An ordered monolayer of the phosphonic acid C6H2F5O3P (R-PO(OH)2 → RPO3H* + ½ H2, R = pentafluorophenyl) on bare Cu(100) substrate (2.63 molecules/nm², 1 per cell) was studied in rev-vdW-DF2 (remark: not checked against measurements), where its average reaction energy per adsorbate (uncoated surface and gas as reference, negative = favourable) equals -1.83 eV, its monolayer formation energy per unit area from the uncoated surface and the gas (negative if favourable) equals -4.8 eV/nm² and its bare-substrate work function equals 4.81 eV.
Within rev-vdW-DF2, an ordered monolayer of the alkyne C10H18 (R-C≡CH → RCC* + ½ H2, R = octyl) on bare Ir(111) (5.24 molecules per nm², 1 per cell) (remark: not checked against measurements; a thicker slab probably binds a little more strongly) is found to have an average reaction energy per adsorbate (uncoated surface and gas as reference, negative = favourable) of -2.04 eV and a monolayer formation energy per unit area from the uncoated surface and the gas (negative if favourable) of -10.7 eV/nm².
An ordered monolayer of the thiol C12H26S (R-SH → RS* + ½ H2, R = dodecyl) on adsorbate-free θ-phase TaN(0001) with Ta as the top layer (4.48 molecules/nm², 1 per cell) was studied in rev-vdW-DF2 (remark: not checked against measurements; the uncoated surface has a lower, rebuilt form), where its average reaction energy per adsorbate (uncoated surface and gas as reference, negative = favourable) equals -3.92 eV and its monolayer formation energy per unit area from the uncoated surface and the gas (negative if favourable) equals -17.6 eV/nm².
Within r²SCAN+rVV10 on rev-vdW-DF2 geometries, an ordered monolayer of the amine C6H7N (R-NH2 → RNH2*, R = phenyl) on pristine GaN(10-10) (3.04 molecules/nm², 1 per cell) (remark: not checked against measurements; protons moved, so the layer isn't quite the equation's product) is found to have an average reaction energy per adsorbate (uncoated surface and gas as reference, negative = favourable) of -2.92 eV.
An ordered monolayer of the alkyne C10H18 (R-C≡CH → RCC* + ½ H2, R = octyl) on bare Ag(111) substrate (5.56 molecules/nm², 2 per cell) was studied in BEEF-vdW on rev-vdW-DF2 geometries (remark: not checked against measurements), where its average reaction energy per adsorbate (uncoated surface and gas as reference, negative = favourable) equals -0.24 eV and its bare-substrate work function equals 4.65 eV.
An ordered monolayer of the amine C4H11N (R-NH2 → RNH2*, R = butyl) on unpassivated (0001) face of hexagonal La$_{2}$O$_{3}$ (2.99 molecules/nm², 2 per cell) was studied in optB88-vdW on rev-vdW-DF2 geometries (remark: not checked against measurements), where its average reaction energy per adsorbate (uncoated surface and gas as reference, negative = favourable) equals -1.19 eV.
An ordered monolayer of the thiol C12H10S (R-SH → RS* + ½ H2, R = biphenyl-4-yl) on bare Al(111) substrate (4.15 molecules/nm², 2 per cell) was studied in optB88-vdW on rev-vdW-DF2 geometries (remark: not checked against measurements; a thicker slab binds a little more weakly), where its average reaction energy per adsorbate (uncoated surface and gas as reference, negative = favourable) equals -2.06 eV.
Within rev-vdW-DF2, an ordered monolayer of the amine C4H11N (R-NH2 → RNH2*, R = butyl) on bare Ti(0001) substrate (3.85 molecules/nm², 2 per cell) (remark: not checked against measurements; r2SCAN+rVV10's magnetism here may be an artefact; without spin, though the layer may be magnetic) is found to have an average reaction energy per adsorbate (uncoated surface and gas as reference, negative = favourable) of -1.39 eV and a monolayer formation energy per unit area from the uncoated surface and the gas (negative if favourable) of -5.3 eV/nm².